Computed values

According to r²SCAN, Ag4TeSe2 in C2/m has a theoretical density of 6.89 g cm⁻³, a ΔE vs. competing phases of 62 meV/atom and a cohesive energy per atom of 2.74 eV per atom.
According to G₀W₀@HSE06, hexagonal FeInO3 has a minimum spin-conserving direct band gap (HSE06+G0W0) of 3.88 eV, a spin splitting of the conduction band edge (HSE06+G0W0) of 0.00 eV, a bandgap from single-shot GW on top of HSE06 of 3.86 eV and a valence band edge spin splitting (HSE06+G0W0) of 0.00 eV.
At the r²SCAN level, Sc2Mg2Co in I4/mmm shows a magnetic moment of 0.00 Bohr magnetons per atom.
According to r2SCAN+rVV10, CaPbTe2 in P4/nmm has a volume per atom of 33.2 Å3/atom.
At the r²SCAN level, a (11-1)-oriented surface of CuGe2P3 in Cc shows a γ_surf of 0.91 J m⁻².
At the HSE level, La3SiO2N3 in Fmm2 shows a calculated energy band gap of 2.48 eV.
According to derived from the RPA on the spins' coupling (on r2SCAN+U's orbitals), Mn2SiO4 in Pnma has a RPA stabilization energy of the lowest antiferro- or ferrimagnetic order over FM of 20 meV per magnetic atom.
At the r²SCAN level, NaAsF6 in Fm-3m shows a theoretical density of 2.74 g cm⁻³, a ΔE vs. competing phases of 10 meV/atom and a cohesive energy per atom of 3.73 eV per atom.
At the r²SCAN level, Ta3Si2 in P4/mbm shows a magnetic moment of 0.00 Bohr magnetons per atom.
At the r²SCAN level, sillenite-type Bi12TiO20 shows a modulus of rigidity of 31.7 GPa and a modulus of elasticity of 81 GPa.
At the r2SCAN+rVV10 level, SrIn2P2 in P63/mmc shows an E_f of -0.78 eV per atom.
At the r²SCAN level, a (10-14)-oriented surface of ordered Ba0.5Sr0.5O in R-3m shows a γ_surf of 0.48 J m⁻².
According to GGA-PBEsol, LaTiGe in P4/nmm has a theoretical density of 6.44 g cm⁻³, a ΔE vs. competing phases of 32 meV/atom and a density of states at the Fermi energy of 1.35 per eV per atom.
At the r2SCAN+rVV10 level, SrZrNi2As2 in P63/mmc shows a modulus of rigidity of 53 GPa and a modulus of elasticity of 138 GPa.
At the HSE level, CuCrTeO6 in P42nm shows a calculated energy band gap of 0.92 eV.
At the r²SCAN level, W2Si in Fddd shows a theoretical density of 15.21 g cm⁻³, a ΔE vs. competing phases of -1 meV/atom, a cohesive energy per atom of 7.03 eV per atom and a density of states at the Fermi energy of 0.39 per eV per atom.